First-principles data

Formula	Space group	Case	Functional	Shortest Sb–Se bond length, q = +5 [Å]	off-center displacement of Sb (charge state +5) [Å]	Shortest Sb–Bi bond length, q = -1 [Å]	off-center displacement of Sb (charge state -1) [Å]
rhombohedral Bi2Se3	R-3m	Sb on Se's site, on the 6c site with 3 Bi neighbours at a mean 2.85 Å	r2SCAN+rVV10	2.57	1.46	2.97	0.39